First-principles data

Er1 Rb1 S2 (R-3m); the study of doping limits (r2SCAN, against HSE06's band edges); p-type doping limit above the VBM: -0.20 eV; n-type doping limit below the CBM: -0.60 eV
Al1 Cs1 S2 (C2/c); the study of doping limits (r2SCAN, against HSE06's band edges); p-type doping limit above the VBM: -0.26 eV; n-type doping limit below the CBM: 0.43 eV
pyrite-type ruthenium ditelluride; the study of doping limits (r2SCAN+rVV10, against HSE06's band edges); p-type doping limit above the VBM: -0.22 eV; n-type doping limit below the CBM: -1.56 eV
Cd5 Mg7 O12 (P-3m1); the study of doping limits (r2SCAN, against HSE06's band edges); p-type doping limit above the VBM: 0.01 eV; n-type doping limit below the CBM: -1.42 eV
PbMg39O40 (P-1); the study of doping limits (r2SCAN, against HSE06's band edges); p-type doping limit above the VBM: -0.82 eV; n-type doping limit below the CBM: 4.27 eV
Cs2 S4 Sm1 Y1 (Pmma); the study of doping limits (r2SCAN, against HSE06's band edges); p-type doping limit above the VBM: -0.01 eV; n-type doping limit below the CBM: -0.77 eV
Al2 Ge1 P4 Zn1 (I-4); the study of doping limits (r2SCAN, against HSE06's band edges); p-type doping limit above the VBM: 0.52 eV; n-type doping limit below the CBM: 0.43 eV; min(n-type doping limit below CBM, p-type doping limit above VBM): 0.43 eV
GaGeS (R-3m); the study of doping limits (r2SCAN+rVV10, against HSE06's band edges); p-type doping limit above the VBM: -0.93 eV
Cu2ZnAl3PS5 (P-4); the study of doping limits (r2SCAN, against HSE06's band edges); p-type doping limit above the VBM: 1.05 eV; n-type doping limit below the CBM: 1.05 eV; min(n-type doping limit below CBM, p-type doping limit above VBM): 1.05 eV
Ca2 S1 Se1 (P6_3/mmc); the study of doping limits (r2SCAN+rVV10, against HSE06's band edges); p-type doping limit above the VBM: -0.61 eV; n-type doping limit below the CBM: -1.03 eV; larger of the n-type and p-type doping limits: -0.61 eV
Ca3Y2GeS4 (Cm); the study of doping limits (r2SCAN, against HSE06's band edges); p-type doping limit above the VBM: 0.83 eV; n-type doping limit below the CBM: -0.65 eV
wurtzite beryllium selenide; the study of doping limits (r2SCAN, against HSE06's band edges); p-type doping limit above the VBM: -0.89 eV; n-type doping limit below the CBM: 1.14 eV